Calculated properties

LaCoNiAs2 [P4/nmm] / r²SCAN / ε_2^inter(0.5 eV): 56 / ε_2^inter(0.75 eV): 37 / ε_2^inter(1 eV): 23 / ε_2^inter(1.25 eV): 18 / ε_2^inter(1.5 eV): 16 / ε_2^inter(2 eV): 14